{"compound": "Sc₄IrNi₂Zn", "space_group": "R3̄m", "system": "-1.5% [11̄00] uniaxial strain", "method": "r²SCAN", "average lateral strain [%]": 0.474}
{"compound": "UCoGa5", "space_group": "P4/mmm", "system": "+2% uniaxial strain along [001]", "method": "r²SCAN", "average lateral strain [%]": -0.528}
{"compound": "PbGe4SiN8", "space_group": "I-4", "system": "+0.8% uniaxial strain along [001]", "method": "HSE", "average lateral strain [%]": -0.286}
{"compound": "Na2MnSnSe4", "space_group": "I-4", "system": "+1.2% uniaxial strain along [001]", "method": "GGA-PBEsol", "average lateral strain [%]": -0.365}
{"compound": "Zr₂Si", "space_group": "I4/mcm", "system": "+1.2% [110] uniaxial strain", "method": "r²SCAN", "average lateral strain [%]": -0.270}
{"compound": "1T-NbSe₂", "space_group": "P3̄m1", "system": "-2.4% [11̄00] uniaxial strain", "method": "r2SCAN+D3(BJ)", "average lateral strain [%]": 0.530}
{"compound": "PdCu₈", "space_group": "I4/mmm", "system": "+1.2% [001] uniaxial strain", "method": "r²SCAN", "average lateral strain [%]": -0.486}
{"compound": "Zn₇S₅SeTe", "space_group": "R3m", "system": "+1% [0001] uniaxial strain", "method": "HSE", "average lateral strain [%]": -0.212}
{"compound": "Mg2SnSiN4", "space_group": "I-42m", "system": "-0.5% uniaxial strain along [001]", "method": "HSE", "average lateral strain [%]": 0.157}
{"compound": "Zr₂RuGe₂", "space_group": "P4/mbm", "system": "-1% [110] uniaxial strain", "method": "r²SCAN", "average lateral strain [%]": 0.269}
{"compound": "Zr₂TiS₃Se₃", "space_group": "R3", "system": "+0.5% [112̄0] uniaxial strain", "method": "HSE06+D3", "average lateral strain [%]": -0.095}
{"compound": "Mg₂Zn₃S₂Te₃", "space_group": "R3m", "system": "-1% [11̄00] uniaxial strain", "method": "HSE", "average lateral strain [%]": 0.295}